Within HSE06, tetragonal zinc tetracyanonickelate(II) [P4₂/mcm] is found to have a calculated E_g^dir of 5.37 eV and a calculated E_g (with SOC) of 5.25 eV.

rhombohedral Cs₂CeNp₃O₁₂ (cesium cerium neptunium oxide) [R-3m] was studied in r2SCAN+U, where its valence band edge splitting ΔE_v between spin channels equals 0.02 eV and its opposite-spin CBM relative to the overall CBM equals 0.01 eV.

Within r2SCAN+rVV10, orthorhombic SrCuCmSe₃ [Cmcm] is found to have an E_form of -1.7 eV/atom.

Within r2SCAN, ScTaC [Pmmn] is found to have a C11 of 290 GPa, a C12 of 85.3 GPa, a C13 of 67.6 GPa, a C22 of 471 GPa, a C23 of 68.3 GPa and a C33 of 148 GPa.

tetragonal intermetallic Sc₄TiPd₅ [P4/mmm] was studied in r2SCAN, where its reflectance at a wavelength of 450 nm equals 25 %, its reflectance at a wavelength of 550 nm equals 39 %, its reflectance at a wavelength of 633 nm equals 59 % and its reflectance at a wavelength of 650 nm equals 62 %.

Within r2SCAN, cubic intermetallic CaRh₂In [Fm-3m] is found to have a reflectance at a wavelength of 450 nm of 48 %, a reflectance at a wavelength of 550 nm of 54 %, a reflectance at a wavelength of 633 nm of 52 % and a reflectance at a wavelength of 650 nm of 50 %.

Within r2SCAN, tetragonal intermetallic VPt₇ [I4/mmm] is found to have a real part of the dielectric function at 633 nm of -20 and an imaginary part of the dielectric function at 633 nm of 27.

trigonal AcCrPuO₆ (actinium chromium plutonium oxide) [P-31c] was studied in r2SCAN+U, where its mean atomic volume equals 15 Å3/atom.

Within r2SCAN, orthorhombic NiAsTe [Pmn2₁] is found to have an average interband ε₂ between 800 and 2500 nm of 25.

tetragonal KEuCu₂Te₄ (potassium europium copper telluride) [P4mm] was studied in r2SCAN+rVV10, where its mean atomic volume equals 27 Å3/atom.

Within r2SCAN, KCu2AsS3 [P-1] is found to have an average Bader volume per K atom of 21.4 Å^3, an average Bader volume per Cu atom of 13.7 Å^3, an average Bader volume per As atom of 17.4 Å^3 and an average Bader volume per S atom of 26.0 Å^3.

Within r2SCAN, rhombohedral intermetallic Ba₂Au₂Zn₁₅ [R-3m] is found to have a N(E_F) with SOC of 0.40 per eV per atom.

cubic AuAsF₆ [Ia-3] was studied in r2SCAN, where its d_NN(As–F) equals 1.75 Å and its d_NN(Au–F) equals 2.51 Å.

orthorhombic intermetallic CaNiAl₄ [Pmma] was studied in r2SCAN, where its Fermi-level DOS projected onto Ca 3d orbitals (per eV per Ca atom) equals 0.24, its Fermi-level DOS projected onto Ni 3d orbitals (per eV per Ni atom) equals 0.24 and its Fermi-level DOS projected onto Al 3p orbitals (per eV per Al atom) equals 0.13.

Within r2SCAN, orthorhombic intermetallic CaSc₂Ga₄ [Immm] is found to have a DOS(E_F) of 0.60 per eV per atom.

monoclinic V₃PtN (vanadium platinum nitride) [C2/m] was studied in r2SCAN, where its maximum ρλ over the transport axes equals 23.7 ×10⁻¹⁶ Ω m².